First-principles data

Compound; Space group; Theory; Result
Ba4Ru2WO12; R3m; DFT-HSE06; calculated minimum direct energy gap 1.84 eV
monoclinic Cs2CaCe2Se6; C2/m, No. 12; DFT-HSE06; "calculated minimum direct energy gap 2.08 eV; calculated band gap with SOC 1.97 eV"
orthorhombic Ag2RhF5; Cmcm, No. 63; DFT-HSE06; "calculated minimum direct energy gap 2.68 eV; calculated band gap with SOC 2.54 eV"
orthorhombic La3InS6; Cmc21, No. 36; DFT-HSE06; "calculated minimum direct energy gap 3.26 eV; calculated band gap with SOC 3.25 eV"
monoclinic K3Mg2AsO6; C2/m, No. 12; DFT-HSE06; "calculated minimum direct energy gap 5.12 eV; calculated band gap with SOC 4.88 eV"
C12H17ClN4O; P-1; DFT-HSE06; "calculated minimum direct energy gap 4.06 eV; calculated band gap with SOC 4.03 eV"
monoclinic BeFeGe2O6; C2/c, No. 15; DFT-HSE06; calculated minimum direct energy gap 2.95 eV
Cs3Pb2SnCl9; P-3m1; DFT-HSE06; "calculated minimum direct energy gap 2.09 eV; calculated band gap with SOC 1.07 eV; calculated direct gap E_g,dir with spin-orbit coupling included 1.07 eV"